DFT results

Task: estimate the r2SCAN+rVV10+SOC result for GaGeN2Ti4 in P-6m2, #187.
Answer: DOS near E_F (about ±0.4 eV) 0.464 states/eV per atom

Task: estimate the DFT-LDA result for cadmium incorporated on the gold sublattice in AuCu4La in F-43m, #216 (1/4 substitution).
Answer: DOS near E_F (about ±0.4 eV) 0.446 states/eV per atom

Task: estimate the r2SCAN+SOC result for AgAl5Ga2 in C2/m, #12.
Answer: DOS near E_F (about ±0.4 eV) 0.321 states/eV per atom

Q: What does optB88-vdW give for sulfur incorporated on the selenium sublattice (4-fold site) in BaCuMgSe3 in Cmcm, #63 (1/18 substitution)?
A: The DOS near E_F (about ±0.4 eV) is 0.655 states/eV per atom.

Task: estimate the HSEsol result for dizirconium silicide (Zr2Si) in I4/mcm, #140.
Answer: DOS near E_F (about ±0.4 eV) 0.378 states/eV per atom

Task: estimate the rev-vdW-DF2 result for Sn substituting for Zn (next to 1 Co, 2 Mg and 9 Zn) in MgCoZn11 in P-1 (1 in 22).
Answer: DOS near E_F (about ±0.4 eV) 0.337 states/eV per atom

Q: What does DFT (r2SCAN) give for neutral interstitial lithium in Ag2CuInS4 in I-4, #82 (supercell size: 32 atoms)?
A: The DOS near E_F (about ±0.4 eV) is 0.590 states/eV per atom.

Q: What does HSEsol give for C3PZr4 in P63/mmc, #194?
A: The DOS near E_F (about ±0.4 eV) is 0.159 states/eV per atom.

Q: What does DFT (r2SCAN) give for a neutral nickel-on-iron antisite defect in Fe2Ir9Ni in P4/mmm, #123 (supercell size: 48 atoms)?
A: The DOS near E_F (about ±0.4 eV) is 1.026 states/eV per atom, the DOS spin polarization near E_F is 7.15 %, the net spin magnetic moment per cell is 34.71 μ_B and the maximum atom-resolved spin moment is 3.202 μ_B.

Q: What does DFT (r2SCAN) give for a neutral vacant gallium site in Cu3Ga2Y in Cmmm, #65 (supercell size: 36 atoms)?
A: The DOS near E_F (about ±0.4 eV) is 0.387 states/eV per atom.

Q: What does DFT (PBEsol) give for arsenic incorporated on the oxygen sublattice in cubic perovskite BaMoO3 (1/24 substitution)?
A: The DOS near E_F (about ±0.4 eV) is 0.373 states/eV per atom.

Q: What does vdW-DF3-opt2 give for Ca2O7Ru2 in I41/amd, #141?
A: The DOS near E_F (about ±0.4 eV) is 0.670 states/eV per atom.

Q: What does r2SCAN+rVV10+SOC give for magnesium incorporated on the indium sublattice (next to 9 In) in CoIn8 in P31m, #157 (1/24 substitution)?
A: The DOS near E_F (about ±0.4 eV) is 0.489 states/eV per atom.

Task: estimate the DFT (PBEsol) result for a neutral In-on-Sr antisite (next to 4 Au and 12 In) in Sr2AuIn7 in P4mm (30-atom cell).
Answer: DOS near E_F (about ±0.4 eV) 0.337 states/eV per atom

Q: What does hybrid DFT (HSE06) give for CuGdO4Y in Cmcm, #63?
A: The DOS near E_F (about ±0.4 eV) is 0.087 states/eV per atom, the DOS spin polarization near E_F is 2.83 % and the maximum atom-resolved spin moment is 6.922 μ_B.

Q: What does DFT (PBEsol) give for Hg substituting for Al in NbWAlC in P-3m1 (1 in 8)?
A: The DOS near E_F (about ±0.4 eV) is 0.420 states/eV per atom.

Q: What does PBEsol+SOC give for vanadium incorporated on the zirconium sublattice in ordered Zr0.5Ti0.5Te2 in P2/m, #10 (1/4 substitution)?
A: The DOS near E_F (about ±0.4 eV) is 0.509 states/eV per atom, the net spin magnetic moment per cell is 2.111 μ_B, the maximum atom-resolved spin moment is 1.670 μ_B and the highest atom-resolved orbital moment m_L in absolute value is 0.014 μ_B.

Q: What does r2SCAN+rVV10+SOC give for a neutral vacant selenium site (site 2 of 6) in HfSe6TaTi in P3m1, #156 (supercell size: 36 atoms)?
A: The DOS near E_F (about ±0.4 eV) is 0.427 states/eV per atom.

Task: estimate the DFT (PBEsol) result for HfRhScZn in P4mm, #99.
Answer: DOS near E_F (about ±0.4 eV) 0.699 states/eV per atom

Task: estimate the LDA (VWN) result for substitutional niobium in gold (Au) in Fm-3m, #225 (1/27 substitution).
Answer: DOS near E_F (about ±0.4 eV) 0.497 states/eV per atom

Q: What does hybrid DFT (HSE06) give for chromium incorporated on the vanadium sublattice (9-fold site) in AlV3 in P4/mmm, #123 (1/24 substitution)?
A: The DOS near E_F (about ±0.4 eV) is 0.553 states/eV per atom.

Task: estimate the r2SCAN+D3(BJ) result for HfS2Sn2Te4 in Cm, #8.
Answer: DOS near E_F (about ±0.4 eV) 0.405 states/eV per atom

Q: What does HSE12s give for ordered InAs0.25Sb0.75 in P3m1, #156?
A: The DOS near E_F (about ±0.4 eV) is 0.039 states/eV per atom.

Q: What does BEEF-vdW give for MgPb5Cu4In4 in C2/m?
A: The DOS near E_F (about ±0.4 eV) is 0.389 states/eV per atom.